Simulation summary

[PBE+D4] cubic antiperovskite Ba3NBi, carbon replacing nitrogen, 25% C (remark: doubtful): largest local magnetic moment (spin contribution) = 0.256 μB
[r2SCAN] KMgNiO6I (P312): largest local magnetic moment (spin contribution) = 1.646 μB
[rev-vdW-DF2] CoCrS2Br2 (Pmm2): largest local magnetic moment (spin contribution) = 2.765 μB
[PBE] HfTiV2O8 (Cm): largest local magnetic moment (spin contribution) = 1.049 μB
[PBEsol] TaN, slab cut parallel to the (11-20) plane, about 9 Å thick, with V for the outermost Ta (remark: doubtful): largest local magnetic moment (spin contribution) = 1.163 μB
[PBE+D3(BJ)] Cu3BiSe2O8Cl (Pmmn): largest local magnetic moment (spin contribution) = 0.603 μB
[PBE] Zr3GeO8 (I-42m), vanadium replacing zirconium (4-fold site), 16.7% V (remark: doubtful): largest local magnetic moment (spin contribution) = 0.933 μB
[PW91] NiO (R-3m): largest local magnetic moment (spin contribution) = 1.365 μB; vs experiment: ordered moment 2 μB (rhombohedral, for Ni, neutron diffraction)
[rVV10] Hf8S11ClSe4 (P3m1) (remark: doubtful): largest local magnetic moment (spin contribution) = 0.052 μB
[HSE06] NaNdS2 (R-3m): largest local magnetic moment (spin contribution) = 2.982 μB
[PBE] WHfMoReSe8 (Pmm2) (remark: doubtful): largest local magnetic moment (spin contribution) = 0.146 μB
[mBJ] CuPt-type In0.5Ga0.5As, neutral arsenic-on-indium antisite defect, 28-atom cell: largest local magnetic moment (spin contribution) = 0.000 μB